| Formula | Symmetry | Case | Theory | Free-carrier plasma frequency ωp [eV] |
|---|---|---|---|---|
| BiGa2O4 | I41/amd | - | r2SCAN, from the optical spectrum | 3.08 |
| Li3MgHf12N16 | Amm2 | - | r2SCAN, from the optical spectrum | 4.75 |
| IrB | P-6m2 | - | r2SCAN, from the optical spectrum | 5.21 |
| La2AlI3 | P-3m1 | wavelength: 555, thickness: 200 | PBEsol, from the optical spectrum | 2.53 |
| La8Mg2P3S6 | R-3m | wavelength: 555, thickness: 200 | PBEsol, from the optical spectrum | 3.42 |
| BiTiWO6 | F-43m | - | r2SCAN, from the optical spectrum | 4.05 |
| ScW4C5 | P63/mmc | - | r2SCAN, from the optical spectrum | 3.15 |
| Mg8Cu8GaSn7 | F-43m | - | r2SCAN, from the optical spectrum | 6.18 |
| BaCuPH | P4/nmm | - | r2SCAN+rVV10, from the optical spectrum | 3.42 |
| VNiAs | Pnma | - | r2SCAN, from the optical spectrum | 1.02 |
| LiHf3N4 | I4/mmm | - | r2SCAN, from the optical spectrum | 4.98 |
| La8BiSe7 | Fm-3m | - | r2SCAN, from the optical spectrum | 3.04 |
| KSrLaTe7 | Cmcm | - | r2SCAN, from the optical spectrum | 6.37 |
| ScNi4In | F-43m | - | r2SCAN, from the optical spectrum | 3.51 |
| Sr3FeVReO9 | P-3m1 | - | r2SCAN, from the optical spectrum | 2.38 |
| Sc2SbBr2 | P-3m1 | wavelength: 555, thickness: 200 | PBEsol, from the optical spectrum | 2.90 |